DFT results

With PW6B95-D3(BJ)//ωB97X-D3(BJ), we obtain for the gas-phase protolysis SiI3OCH3 + HI → SiI4 + CH3OH an enthalpy of reaction at 298 K of 33.4 kJ mol⁻¹.
Calculations on an O atom (bonded to 1 Ga and 3 Zn; 2.93 Å from the defect) at interstitial H (charge -1; as a hydroxyl; nearest metals Zn at 2.3 Å, Zn at 2.3 Å, Zn at 2.4 Å, Zn at 2.4 Å and Zn at 2.5 Å) in amorphous gallium zinc oxide with an atomic Ga:Zn ratio of 1:5 with HSE06 on r2SCAN geometries (remark: such values missed their lab check; a learned potential made the glass; it may ionize in a larger cell; metals trap two of the electrons, and in HSE06 such forms are almost never as stable as charge +1; includes a lasting rearrangement of the glass) yield a ¹⁷O quadrupolar coupling constant C_Q of 2.79 MHz.
With HSE06 ΔSCF on r2SCAN geometries, we obtain for an In atom (neighbours O at 2.00, 2.06, 2.14, 2.19 and 2.33 Å; nearest metal Zn at 2.84 Å; 2.23 Å from the defect) at an O vacancy (charge +2; the missing O was bonded to 2 In and 1 Ga; nearest metals Ga at 2.0 Å, In at 2.2 Å, In at 2.5 Å, Ga at 3.3 Å and Zn at 3.6 Å) in amorphous In-Ga-Zn-O (In:Ga:Zn = 2:1:2) (remark: not checked against measurements; a learned potential made the glass; includes a lasting rearrangement of the glass; without the cell's charged background, about 0.2 eV higher per unit of positive charge) a XPS chemical shift ΔE_b of the In 3d level relative to its mean in the defect-free film of 0.43 eV.
Calculations on a N–S defect pair (N_{P}–S_{P}) in zinc blende indium phosphide (charge +1, Cs symmetry, local vibrational mode: the 2nd highest of 3) with PBEsol at r2SCAN's lattice yield a harmonic mode frequency ω (64-site supercell, Brillouin zone sampled at one point) of 420 cm-1.